First-principles data

niobium-doped monoclinic ZrO2, S.G. P21/c, cation-site fractions 12.5% Nb and 3.12% compensating vacancies, 0 GPa, Zr27Nb4O64 quasirandom supercell, single configuration | PBEsol (remark: not checked against measurements) | total energy relative to the ferroelectric orthorhombic phase (Pca21): -60.0 meV per formula unit
non-polar orthorhombic (Pbcn) HfO2 with Al on 3.12% of the cation sites, Gd on 3.12% of the cation sites and compensating vacancies on 1.56% of the O sites, stress-free, one quasi-random Hf30AlGdO63 cell | r2SCAN (remark: not checked against measurements) | total energy relative to the ferroelectric orthorhombic phase (Pca21): 22.9 meV per formula unit
tetragonal (P42/nmc) HfO2 with Al on 6.25% of the cation sites, Ti on 3.12% of the cation sites and compensating vacancies on 1.56% of the O sites, stress-free, one quasi-random Hf29Al2TiO63 cell | HSE06 on r2SCAN+rVV10 geometries (remark: the same calculation in r2SCAN+rVV10 missed its lab check; the tetragonal cell is distorted, and is tetragonal only on average) | total energy relative to the ferroelectric orthorhombic phase (Pca21): -7.3 meV per formula unit
antipolar orthorhombic (Pbca) ZrO2 with Al on 6.25% of the cation sites and compensating vacancies on 1.56% of the O sites, stress-free, one quasi-random Zr30Al2O63 cell | r2SCAN (remark: not checked against measurements) | total energy relative to the ferroelectric orthorhombic phase (Pca21): 13.0 meV per formula unit
tetragonal (P42/nmc) ZrO2 with Al on 12.5% of the cation sites, Si on 6.25% of the cation sites and compensating vacancies on 3.12% of the O sites, stress-free, one quasi-random Zr26Al4Si2O62 cell | r2SCAN (remark: the same calculation in r2SCAN+rVV10 missed its lab check; the polar phase is strongly distorted) | total energy relative to the ferroelectric orthorhombic phase (Pca21): -121.3 meV per formula unit
neodymium-doped tetragonal HfO2 (space group P42/nmc) with Nd on 18.8% of its cation sites and compensating vacancies on 4.69% of its O sites, 0 GPa, Hf26Nd6O61 quasirandom supercell, single configuration | HSE06 on r2SCAN+rVV10 geometries (remark: the same calculation in r2SCAN+rVV10 missed its lab check; the polar phase is strongly distorted; the tetragonal cell is distorted, and is tetragonal only on average; nearer to cubic than to tetragonal) | total energy relative to the ferroelectric orthorhombic phase (Pca21): -75.4 meV per formula unit
Hf0.5Zr0.5O2:Sc (6.25 cat%) in the monoclinic P21/c phase with compensating V_O on 1.56% of sites, 0 GPa, Hf15Zr15Sc2O63 quasirandom supercell, single configuration | r2SCAN+rVV10 (remark: not checked against measurements) | total energy relative to the ferroelectric orthorhombic phase (Pca21): -39.1 meV per formula unit
monoclinic (P21/c) Hf0.5Zr0.5O2 with Sn on 6.25% of the cation sites and uncompensated vacancies on 3.12% of the O sites, stress-free, one quasi-random Hf15Zr15Sn2O62 cell | PBEsol (remark: not checked against measurements) | total energy relative to the ferroelectric orthorhombic phase (Pca21): -34.5 meV per formula unit